Calculated properties

Sb2S2Te (space group R-3m), sheet, 3 layers / HSE06+D3 / calculated band gap 1.37 eV
(10-11) SnInBr3 surface (space group No. 148), 12.8 Å film / HLE17 / calculated band gap 2.66 eV
Sn4HfS9Se (space group No. 8), 2D sheet, 1 layer / HSE06+D3(BJ) / calculated band gap 1.42 eV
PdBaP (space group No. 109) / hybrid DFT (HSE06) / calculated band gap 0.00 eV
(11-20) Cd5S2Se3 surface (space group No. 160), 8.5 Å film / hybrid DFT (HSE06) / calculated band gap 2.36 eV
AlAu8 (space group No. 12) / hybrid DFT (HSE06) / calculated band gap 0.00 eV
SnPd6La2Ge (space group No. 12) / hybrid DFT (HSE06) / calculated band gap 0.00 eV
(110) AlRhFeHf surface (space group No. 216), 10.8 Å film / DFT (r2SCAN) / calculated band gap 0.00 eV